Calculated properties

When Ni(CH3C(O)CC(CH3)O)(acac) adsorbed on Al/Ni-terminated NiAl(110) (acac: acetylacetonate) is calculated with rev-vdW-DF2, the shortest bond from adsorbate Ni to surface Ni is 2.38 Å, the shortest bond from adsorbate Ni to surface Al is 2.40 Å, the shortest bond from adsorbate O to surface Al is 1.85 Å, the shortest bond from adsorbate C to surface Ni is 1.99 Å, the longest C-C bond length within the adsorbate is 1.51 Å and the longest Ni-O bond length within the adsorbate is 2.15 Å.

When the gas-phase dissociative ionization e⁻ + InHMe2 → InMe2 + H⁺ + 2 e⁻ is calculated with B2GP-PLYP-D3(BJ)//ωB97X-D3(BJ) (remark: not checked against measurements), the thermochemical threshold energy at 0 K is 16.49 eV.

We ran HSE06 ΔSCF on r²SCAN+rVV10 geometries on a Si atom (in Cl3Si; bonded to 3 Cl, and to Si of the surface) of the adsorbed product of the step Si-H* + SiCl4 → Si-SiCl3* + HCl on Si(100)-(2×1), with one H on each dimer atom (coverage 0.85 per nm²) (remark: not checked against measurements; the product may have lower forms) and found that its core-level Si 2p3/2 binding-energy shift (relative to Si bonded to 4 Cl in gaseous SiCl4) is -3.19 eV.

When an O atom (bonded to 3 In; 3.05 Å from the defect) at an O vacancy holding one H (charge +1; as H on metal; the missing O was bonded to 3 In; nearest metals In at 2.0 Å, In at 2.2 Å, In at 2.5 Å, In at 3.2 Å and In at 3.7 Å) in amorphous In2O3 is calculated with LAK on r²SCAN geometries (remark: such values missed their lab check; a learned potential made the glass), the quadrupole coupling C_Q of ¹⁷O is 5.63 MHz.